| compound | symmetry | system | method | remark | result |
|---|---|---|---|---|---|
| cubic GaSb | F-43m | 1/6[11-2](111) slip, glide-set plane | PBEsol on r2SCAN geometries | not checked against measurements | γus (normal relaxation only) 1056 mJ/m²; GSFE at full slip (normal relaxation only) 48.8 mJ/m² |
| cubic BN | F-43m | 1/2[1-10](111) slip, shuffle plane, 3% tension along the slip-plane normal, work done against that constant stress included | PBEsol on r2SCAN geometries | not checked against measurements; the crystal is soft or unstable, so it depends on the cell's height | unstable stacking fault energy γ_usf with in-plane relaxation also allowed 5797 mJ/m² |